Crystal & Space group & System & Functional & Remark & Defect formation energy with EF halfway between the VBM and CBM [eV] \\
\hline
Sr2GeO4 (strontium orthogermanate) & Pna21 & La_Sr center, 4a site, fractional coordinates 0.13, 0.73, 0.77, growth limit where the defect forms most readily & r2SCAN with HSE06 band edges & - & -0.65 \\
ordered Mg0.8Zn0.2O & C2/m & V_Zn center, under the most favorable growth conditions for the defect & r2SCAN with HSE06 band edges & further charges may be stable & 0.65 \\
Mg3Se2S & Cc & Li on Mg's site, site 4a at 0.02 0.42 0.01, in the growth that favours it most & r2SCAN+rVV10 with HSE06 band edges & further charges may be stable & 0.35 \\
S2I2O11 (iodyl disulfate) & P21/c & Cl_O center, 4e (0.08, 0.67, 0.68), μi from equilibrium with the host's decomposition phases & r2SCAN+rVV10 with HSE06 band edges & - & 1.63 \\